First-principles data

- amorphous InGaZnO$_4$ quenched at 270 K/ps, O atom (bonded to 2 In and 1 Ga; to 2 In, 1 Ga and 1 Zn without the defect; 3.28 Å from the defect) at interstitial H (charge -1; as a hydroxyl; nearest metals Zn at 2.6 Å, Zn at 2.7 Å, Zn at 2.8 Å, In at 2.9 Å and In at 3.3 Å): HSE06 on r2SCAN geometries (remark: such values missed their lab check; a learned potential made the glass; metals trap two of the electrons, and in HSE06 such forms are almost never as stable as charge +1; includes a lasting rearrangement of the glass) quadrupole coupling C_Q of ¹⁷O 3.28 MHz
- non-crystalline Ga$_2$O$_3$, O atom (bonded to 3 Ga; 3.76 Å from the defect) at interstitial H (charge -1; as H on metal; nearest metals Ga at 1.5 Å, Ga at 1.9 Å, Ga at 2.9 Å, Ga at 3.2 Å and Ga at 3.3 Å): LAK on r2SCAN geometries (remark: such values missed their lab check; a learned potential made the glass; usually not the lowest form at this charge) quadrupole coupling C_Q of ¹⁷O 5.97 MHz
- amorphous In-Ga-Zn-O (In:Ga:Zn = 1:1:2), O atom (bonded to 1 In, 1 Ga and 2 Zn; 3.36 Å from the defect) at an O vacancy (charge +2; the missing O was bonded to 1 Ga and 2 Zn; nearest metals Zn at 2.4 Å, Zn at 2.5 Å, Ga at 3.0 Å, Zn at 3.6 Å and Zn at 3.6 Å): HSE06 on r2SCAN geometries (remark: such values missed their lab check; a learned potential made the glass) quadrupole coupling C_Q of ¹⁷O -3.44 MHz
- amorphous In-Ga-Zn-O (In:Ga:Zn = 2:1:3), O atom (bonded to 1 In, 1 Ga and 2 Zn; 2.93 Å from the defect) at an O vacancy holding two H (charge 0; as two H on metals; the missing O was bonded to 1 In, 1 Ga and 2 Zn; nearest metals Ga at 1.9 Å, Zn at 2.1 Å, Zn at 2.1 Å, In at 2.4 Å and Zn at 3.3 Å): HSE06 on r2SCAN geometries (remark: such values missed their lab check; a learned potential made the glass) quadrupole coupling C_Q of ¹⁷O 2.13 MHz
- amorphous In-Zn oxide (In:Zn = 1:3), O atom (bonded to 1 In and 3 Zn; 3.61 Å from the defect) at an O vacancy holding two H (charge +2; as one H on metal and a hydroxyl; the missing O was bonded to 1 In and 3 Zn; nearest metals Zn at 1.9 Å, Zn at 1.9 Å, In at 2.4 Å, Zn at 2.5 Å and Zn at 3.0 Å): HSE06 on r2SCAN geometries (remark: such values missed their lab check; a learned potential made the glass) quadrupole coupling C_Q of ¹⁷O -1.85 MHz
- amorphous In-Ga-Zn-O (In:Ga:Zn = 3:1:2), O atom (bonded to 1 In, 1 Ga and 2 Zn; 3.92 Å from the defect) at interstitial H (charge -1; as a hydroxyl; nearest metals Ga at 2.5 Å, In at 2.8 Å, Zn at 2.8 Å, Zn at 3.2 Å and Ga at 3.3 Å): r2SCAN meta-GGA (remark: such values missed their lab check; a learned potential made the glass; it may ionize in a larger cell; metals trap two of the electrons, and in HSE06 such forms are almost never as stable as charge +1) quadrupole coupling C_Q of ¹⁷O 1.82 MHz, field-gradient asymmetry η 0.75
- amorphous In-Ga-Zn-O (In:Ga:Zn = 5:1:6), O atom (bonded to 3 In and 1 Zn at 2.00 to 2.27 Å), defect-free, quenched sample 1: r2SCAN with semicore states (remark: such values missed their lab check; a learned potential made the glass) quadrupole coupling C_Q of ¹⁷O 1.75 MHz
- indium zinc oxide (amorphous, 1 In per 1 Zn), O atom (bonded to 2 In and 2 Zn; 2.47 Å from the defect) (the higher in coupling of 2 such) at interstitial H (charge -1; as H on metal; nearest metals Zn at 1.7 Å, Zn at 1.8 Å, In at 2.8 Å, Zn at 2.9 Å and Zn at 3.1 Å): LAK on r2SCAN geometries (remark: such values missed their lab check; a learned potential made the glass; usually not the lowest form at this charge) quadrupole coupling C_Q of ¹⁷O 3.45 MHz
- amorphous In-Ga-Zn oxide (In:Ga:Zn = 1:3:6), O atom (bonded to 1 In, 1 Ga and 1 Zn at 1.86 to 2.12 Å), defect-free, quenched sample 1: LAK on r2SCAN geometries (remark: such values missed their lab check; a learned potential made the glass) quadrupole coupling C_Q of ¹⁷O 4.74 MHz
- amorphous In-Ga-Zn-O (In:Ga:Zn = 4:1:1), O atom (bonded to 3 In at 2.05 to 2.11 Å), defect-free, quenched sample 1: LAK on r2SCAN geometries (remark: such values missed their lab check; a learned potential made the glass) quadrupole coupling C_Q of ¹⁷O 4.61 MHz
- amorphous In-Ga-Zn-O (In:Ga:Zn = 5:1:3), O atom (bonded to 2 Ga and 1 Zn; 2.83 Å from the defect) at an O vacancy holding two H (charge 0; as two H on metals; the missing O was bonded to 3 In and 1 Ga; nearest metals Ga at 1.9 Å, In at 2.3 Å, In at 2.3 Å, In at 2.4 Å and In at 3.5 Å): r2SCAN meta-GGA (remark: such values missed their lab check; a learned potential made the glass) quadrupole coupling C_Q of ¹⁷O 4.89 MHz, field-gradient asymmetry η 0.49
- amorphous In-Ga-Zn-O (In:Ga:Zn = 1:1:4), O atom (bonded to 3 Zn; 2.98 Å from the defect) at an O vacancy holding one H (charge -1; as H on metal; the missing O was bonded to 4 Zn; nearest metals Zn at 1.1 Å, Zn at 1.6 Å, Zn at 2.2 Å, Zn at 3.2 Å and Zn at 3.3 Å): r2SCAN meta-GGA (remark: such values missed their lab check; a learned potential made the glass; metals trap two of the electrons, and in HSE06 such forms are almost never as stable as charge +1; includes a lasting rearrangement of the glass) quadrupole coupling C_Q of ¹⁷O 4.38 MHz, field-gradient asymmetry η 0.72
- gallium zinc oxide (amorphous, 1 Ga per 5 Zn), O atom (bonded to 1 Ga and 3 Zn; 3.15 Å from the defect) at interstitial H (charge +1; as a hydroxyl; nearest metals Zn at 2.4 Å, Zn at 2.4 Å, Zn at 2.6 Å, Zn at 2.8 Å and Zn at 2.8 Å): r2SCAN meta-GGA (remark: such values missed their lab check; a learned potential made the glass; includes a lasting rearrangement of the glass) quadrupole coupling C_Q of ¹⁷O 2.03 MHz, field-gradient asymmetry η 0.29
- amorphous Ga-Zn oxide (Ga:Zn = 5:1), O atom (bonded to 2 Ga and 2 Zn; 3.67 Å from the defect) at interstitial H (charge -1; as a hydroxyl; nearest metals Ga at 2.4 Å, Ga at 2.6 Å, Ga at 2.6 Å, Ga at 2.8 Å and Zn at 2.8 Å): r2SCAN meta-GGA (remark: such values missed their lab check; a learned potential made the glass; it may ionize in a larger cell; metals trap two of the electrons, and in HSE06 such forms are almost never as stable as charge +1; includes a lasting rearrangement of the glass) quadrupole coupling C_Q of ¹⁷O 3.02 MHz, field-gradient asymmetry η 0.33
- gallium zinc oxide (amorphous, 2 Ga per 1 Zn), O atom (bonded to 3 Ga; to 2 Ga without the defect; 2.57 Å from the defect) at interstitial H (charge -1; as a hydroxyl; nearest metals Ga at 2.4 Å, Ga at 2.4 Å, Ga at 2.5 Å, Ga at 2.5 Å and Ga at 2.6 Å): LAK on r2SCAN geometries (remark: such values missed their lab check; a learned potential made the glass; metals trap two of the electrons, and in HSE06 such forms are almost never as stable as charge +1; the sign means little, as η is near 1) quadrupole coupling C_Q of ¹⁷O 3.16 MHz
- amorphous In-Ga-Zn oxide (In:Ga:Zn = 3:2:1), O atom (bonded to 1 In, 1 Ga and 1 Zn; 2.72 Å from the defect) at an O vacancy holding one H (charge -1; as H on metal; the missing O was bonded to 2 In and 1 Zn; nearest metals In at 2.0 Å, Zn at 2.3 Å, In at 2.5 Å, Ga at 2.8 Å and Ga at 3.4 Å): LAK on r2SCAN geometries (remark: such values missed their lab check; a learned potential made the glass; it may ionize in a larger cell; metals trap two of the electrons, and in HSE06 such forms are almost never as stable as charge +1) quadrupole coupling C_Q of ¹⁷O 4.24 MHz